First-principles data

Au2CuSn4 in C2/m, (001) surface, 5.9 Å thick layer by rev-vdW-DF2 → density of states within about 0.2 eV of the Fermi energy 0.387 states/eV per atom
V4Mo4Cr in I4/mmm, (110) surface, 6.4 Å thick layer by DFT-PBEsol → density of states within about 0.2 eV of the Fermi energy 1.097 states/eV per atom
PdTeI in P42/mmc, (001) surface, 5.6 Å film by DFT-PBEsol → density of states within about 0.2 eV of the Fermi energy 0.648 states/eV per atom
Li2AuSn2 in I41/amd, (001) surface, 19.6 Å thick layer by PBEsol+D3 (remark: doubtful) → density of states within about 0.2 eV of the Fermi energy 0.371 states/eV per atom
EuHg3 in P63/mmc by DFT-HSE06 (remark: not the ground state) → density of states within about 0.2 eV of the Fermi energy 0.432 states/eV per atom, DOS spin polarization near EF 3.84 %, maximum local spin moment 7.005 μ_B
YHfP2 in R-3m, (11-20) surface, 3.8 Å thick layer by DFT-HSE06 (remark: doubtful) → density of states within about 0.2 eV of the Fermi energy 0.380 states/eV per atom
Co2Ni2GeSi3 in Fmm2, (110) surface, 6.6 Å thick layer by HISS → density of states within about 0.2 eV of the Fermi energy 0.164 states/eV per atom, DOS spin polarization near EF 3.16 %, maximum local spin moment 1.660 μ_B
CrRh3, (100) surface slab, about 8 Å thick, with platinum in place of the outermost chromium by MS1 → density of states within about 0.2 eV of the Fermi energy 1.254 states/eV per atom